DFT results

Calculations on Ni₆O₇ (P1̄, triclinic) (at 300 K) with r2SCAN+U yield an a-axis phonon thermal conductivity κ_ph of 10 W/m·K, a κ_L,b of 10 W/m·K and a κ_lat (c axis) of 8.3 W/m·K.
With r²SCAN, we obtain for ZnIr2Se4 (Fd-3m) (at 300 K) a phonon thermal conductivity (κ_ph) of 17 W/m·K, a κ_lat without phonon-isotope scattering of 17 W/m·K, a κ_L at 100 nm grain size of 6.4 W/m·K, a lattice component of thermal diffusivity of 9.0 mm²/s, an isochoric heat capacity per unit volume of 1.88 MJ/(m³ K) and a heat-capacity-weighted anharmonic phonon linewidth as a percentage of frequency of 0.99.
With r²SCAN, we obtain for HfZnCu₂S₄ (I4̄2m, tetragonal) (at 300 K) a phonon thermal conductivity (κ_ph) of 3.8 W/m·K, a κ_lat without phonon-isotope scattering of 3.8 W/m·K, a κ_L at 100 nm grain size of 2.3 W/m·K, a lattice component of thermal diffusivity of 2.0 mm²/s, an isochoric heat capacity per unit volume of 1.91 MJ/(m³ K) and a heat-capacity-weighted anharmonic phonon linewidth as a percentage of frequency of 1.9.
Calculations on WYN₃ (P2₁/m, monoclinic) (at 600 K) with r²SCAN yield an a-axis phonon thermal conductivity κ_ph of 3.1 W/m·K, a κ_L,b of 6.5 W/m·K and a κ_lat (c axis) of 3.7 W/m·K.